First-principles data

PBEsol run on Ni2Pd (P2/m) finished: ρ = 10.39 g/cm^3, mean nearest-neighbour (NN) spacing = 2.487 Å, unit-cell parameter a = 4.384 Å, lattice parameter b = 2.607 Å, cell length c = 6.263 Å, lattice angle β of the conventional cell = 92.68 degrees
r2SCAN run on Mn3ZnSeTe3 (P3m1) finished: ρ = 4.832 g/cm^3, mean nearest-neighbour (NN) spacing = 2.646 Å, unit-cell parameter a = 4.374 Å, cell length c = 14.35 Å, mean Mn-site bond distance (CN = 4) = 2.690 Å
r2SCAN run on yttrium zinc nitride Y₂ZnN (Cmcm, no. 63) finished: ρ = 5.676 g/cm^3, mean nearest-neighbour (NN) spacing = 2.512 Å, unit-cell parameter a = 3.473 Å, lattice parameter b = 18.12 Å, cell length c = 4.783 Å, mean distance between the Y site and its first-shell neighbors = 2.516 Å
r2SCAN run on PtAl (R-3m) finished: ρ = 12.47 g/cm^3, mean nearest-neighbour (NN) spacing = 2.625 Å, unit-cell parameter a = 2.910 Å, cell length c = 12.10 Å, mean Al-site bond distance (CN = 12) = 2.767 Å; vs measured: PtAl (P213): density = 12.8 g/cm³ (X-ray)
r2SCAN run on hafnium titanium niobium silicide HfTiNb₂Si₈ (P2, no. 3) finished: ρ = 5.968 g/cm^3, mean nearest-neighbour (NN) spacing = 2.560 Å, unit-cell parameter a = 4.864 Å, lattice parameter b = 8.409 Å, cell length c = 4.964 Å, lattice angle β of the conventional cell = 119.2 degrees
PBEsol run on ErHf₂Ga₄ intermetallic (I4/mmm, no. 139) finished: ρ = 10.05 g/cm^3, mean nearest-neighbour (NN) spacing = 2.742 Å, unit-cell parameter a = 6.780 Å, cell length c = 5.773 Å, mean Hf-site bond distance (CN = 10) = 2.855 Å
r2SCAN+D3(BJ) run on Al3Se4 (R-3m) finished: ρ = 4.500 g/cm^3, mean nearest-neighbour (NN) spacing = 2.508 Å, unit-cell parameter a = 3.704 Å, cell length c = 36.98 Å, mean Al-site bond distance (CN = 6) = 2.625 Å
r2SCAN+D3(BJ) run on Al1 Br1 S1 (P2₁/m, no. 11) finished: ρ = 2.905 g/cm^3, mean nearest-neighbour (NN) spacing = 2.254 Å, unit-cell parameter a = 5.567 Å, lattice parameter b = 3.682 Å, cell length c = 7.750 Å, lattice angle β of the conventional cell = 91.14 degrees